Calculated properties

Task: estimate the HSE06 on r²SCAN geometries result for a Ga atom (with a share of the trapped electrons; neighbours O at 1.86, 1.90 and 1.98 Å; nearest metal Ga at 2.40 Å; 2.73 Å from the defect) at interstitial H (charge -1; as a hydroxyl; nearest metals Ga at 2.5 Å, Ga at 2.5 Å, Ga at 2.6 Å, Ga at 2.7 Å and Ga at 2.7 Å) in Ga2O3 with an amorphous structure (remark: such values missed their lab check; a learned potential made the glass; metals trap two of the electrons, and in HSE06 such forms are almost never as stable as charge +1; includes a lasting rearrangement of the glass).
Answer: gallium-71 quadrupolar coupling C_Q -32.7 MHz and EFG asymmetry parameter η 0.70

Q: What does HSE06 on r²SCAN geometries give for a Ga atom (neighbours O at 1.79, 1.82, 1.88 and 1.90 Å; nearest metal In at 2.96 Å; 3.01 Å from the defect) at interstitial H (charge +1; as a hydroxyl; nearest metals In at 2.6 Å, Ga at 2.6 Å, In at 3.0 Å, Ga at 3.0 Å and Zn at 3.5 Å) in low-density a-InGaZnO4 model with ρ = 5.53 g·cm⁻³ (remark: such values missed their lab check; a learned potential made the glass; includes a lasting rearrangement of the glass)?
A: The gallium-71 quadrupolar coupling C_Q is 23.0 MHz and the EFG asymmetry parameter η is 0.51.